| Formula | Space group | System | Method | Remark | Result |
|---|---|---|---|---|---|
| AuPb3 | I-42m | - | r²SCAN | - | near-Fermi-level density of states (DOS, window half-width ≈ 0.4 eV) 0.452 states/eV per atom |
| Y3PdNiCuAl3 | #143 | neutral Pd on the Al site (Pd_{Al}), calculated in a cell of 27 atoms | vdW-DF-C09 | - | near-Fermi-level density of states (DOS, window half-width ≈ 0.4 eV) 0.690 states/eV per atom |
| Ti2Pt9Zn | #123 | - | PBEsol | - | near-Fermi-level density of states (DOS, window half-width ≈ 0.4 eV) 0.503 states/eV per atom |
| V6IrAu | #200 | neutral interstitial B (B_{i}), calculated in a cell of 32 atoms | rev-vdW-DF2 | - | near-Fermi-level density of states (DOS, window half-width ≈ 0.4 eV) 1.048 states/eV per atom |
| BaPd4BiP2 | #123 | neutral P vacancy defect (Vac_{P}), calculated in a cell of 32 atoms | r²SCAN+SOC | - | near-Fermi-level density of states (DOS, window half-width ≈ 0.4 eV) 0.592 states/eV per atom |
| hcp Ru | #194 | Cu on a lattice site (Cu_{Ru}), biaxial ε∥ = +1.6% on (0001), 2.78% Cu | PBEsol | - | near-Fermi-level density of states (DOS, window half-width ≈ 0.4 eV) 0.834 states/eV per atom |
| ZrTiN | #59 | C dopant on a N site (C_{N}), on 1 of 8 sublattice sites | r²SCAN | - | near-Fermi-level density of states (DOS, window half-width ≈ 0.4 eV) 0.657 states/eV per atom |
| AlB2-type MgB2 | P6/mmm | - | BEEF-vdW | - | near-Fermi-level density of states (DOS, window half-width ≈ 0.4 eV) 0.218 states/eV per atom |
| W2TiMoTe8 | #1 | Al dopant on a Mo site (Al_{Mo}), on 1 of 4 sublattice sites | rVV10 | - | near-Fermi-level density of states (DOS, window half-width ≈ 0.4 eV) 0.490 states/eV per atom |
| Sr2Pt4Zn3Al | #115 | Cu dopant on a Pt site (Cu_{Pt}) (site 2 of 3), 25% Cu doping | LDA | - | near-Fermi-level density of states (DOS, window half-width ≈ 0.4 eV) 0.410 states/eV per atom |
| V5Pt4Pd | #123 | Au dopant on a Pt site (Au_{Pt}) (site 2 of 2), 25% Au doping | PBEsol | - | near-Fermi-level density of states (DOS, window half-width ≈ 0.4 eV) 0.933 states/eV per atom |
| MgNi2Sb | #225 | - | PBEsol | - | near-Fermi-level density of states (DOS, window half-width ≈ 0.4 eV) 0.449 states/eV per atom |
| Ca2Ir3AuGe4 | P-4m2 | - | PBEsol | - | near-Fermi-level density of states (DOS, window half-width ≈ 0.4 eV) 0.550 states/eV per atom |
| ZnAl | P4/mmm | Mg substituting for Zn, 1 in 16 | HISS | - | near-Fermi-level density of states (DOS, window half-width ≈ 0.4 eV) 0.282 states/eV per atom |
| Nb2WRh3Al6 | #65 | - | HSE06 | - | near-Fermi-level density of states (DOS, window half-width ≈ 0.4 eV) 0.315 states/eV per atom; Voigt–Reuss–Hill shear modulus 95.93 GPa; E_Hill 246.4 GPa; highest Γ-point phonon frequency of the simulation cell 400.4 cm⁻¹; NbRhAl2–WRhAl2 mixing energy (P4/mmm endmembers as reference) -8.213 meV/atom; νH 0.284 |
| Ca2PtNi3 | R-3m | - | r²SCAN | - | near-Fermi-level density of states (DOS, window half-width ≈ 0.4 eV) 0.729 states/eV per atom |
| CuAl2-type Ta2Ni | - | In dopant on a Ni site (In_{Ni}), on 1 of 8 sublattice sites | MS0 | - | near-Fermi-level density of states (DOS, window half-width ≈ 0.4 eV) 0.874 states/eV per atom |
| TaRu5Al4 | #123 | - | HSE06 | - | near-Fermi-level density of states (DOS, window half-width ≈ 0.4 eV) 0.386 states/eV per atom |
| TiCu2Ga | #225 | Zn dopant on a Cu site (Zn_{Cu}), on 1 of 16 sublattice sites | r²SCAN | - | near-Fermi-level density of states (DOS, window half-width ≈ 0.4 eV) 0.419 states/eV per atom |
| D019 Ti3In | - | Ta dopant on an In site (Ta_{In}), on 1 of 6 sublattice sites | r²SCAN+SOC | - | near-Fermi-level density of states (DOS, window half-width ≈ 0.4 eV) 1.098 states/eV per atom |
| 211 MAX phase Ti2AlC | - | Sc dopant on a Ti site (Sc_{Ti}), 25% Sc doping | r²SCAN+D3(BJ)-ATM | - | near-Fermi-level density of states (DOS, window half-width ≈ 0.4 eV) 0.451 states/eV per atom |
| Y2ScGa2 | #127 | Lu dopant on an Y site (Lu_{Y}), on 1 of 12 sublattice sites | HSE06 | - | near-Fermi-level density of states (DOS, window half-width ≈ 0.4 eV) 0.654 states/eV per atom |
| Pt3In2 | #194 | Cu dopant on a Pt site (Cu_{Pt}), on 1 of 24 sublattice sites | optB88-vdW | - | near-Fermi-level density of states (DOS, window half-width ≈ 0.4 eV) 0.231 states/eV per atom |
| Y2TaPd9 | #123 | neutral interstitial B (B_{i}), calculated in a cell of 24 atoms | TPSS | - | near-Fermi-level density of states (DOS, window half-width ≈ 0.4 eV) 0.555 states/eV per atom |
| Ca4Cu | #221 | neutral native Ca interstitial (Ca_{i}), calculated in a cell of 40 atoms | HSE06 | doubtful: the cells may differ in a second way, such as a distortion that only some of them made, so their differences needn't come from the stated change | near-Fermi-level density of states (DOS, window half-width ≈ 0.4 eV) 0.768 states/eV per atom |
| Ta3WS6Se2 | #44 | Sb dopant on a Se site (Sb_{Se}), on 1 of 4 sublattice sites | HSE06+D3(BJ) | - | near-Fermi-level density of states (DOS, window half-width ≈ 0.4 eV) 0.330 states/eV per atom |
| Ba2PtInO6 | #225 | neutral Ba vacancy defect (Vac_{Ba}), calculated in a cell of 30 atoms | PBEsol | - | near-Fermi-level density of states (DOS, window half-width ≈ 0.4 eV) 0.653 states/eV per atom |
| Zr2Si | #140 | - | vdW-DF3-opt2 | - | near-Fermi-level density of states (DOS, window half-width ≈ 0.4 eV) 0.617 states/eV per atom |
| Tl5Te3 | #140 | Se dopant on a Te site (Se_{Te}) (10-fold site), on 1 of 12 sublattice sites | r²SCAN | - | near-Fermi-level density of states (DOS, window half-width ≈ 0.4 eV) 0.380 states/eV per atom |
| Au5InGe | #123 | neutral interstitial B (B_{i}), calculated in a cell of 28 atoms | HSE06 | - | near-Fermi-level density of states (DOS, window half-width ≈ 0.4 eV) 0.266 states/eV per atom |
| half-Heusler NiMnSb | - | Pt dopant on a Ni site (Pt_{Ni}), on 1 of 8 sublattice sites | PBEsol | - | near-Fermi-level density of states (DOS, window half-width ≈ 0.4 eV) 0.304 states/eV per atom; electron spin polarization in an energy window around EF 64.64 %; total spin moment per cell 32 μ_B; maximum local spin moment 3.650 μ_B |
| TiFe4Au | F-43m | Sc substituting for Ti, 1 in 4 | LDA | doubtful | near-Fermi-level density of states (DOS, window half-width ≈ 0.4 eV) 1.088 states/eV per atom; electron spin polarization in an energy window around EF -27.76 %; total spin moment per cell 29.26 μ_B; maximum local spin moment 1.945 μ_B |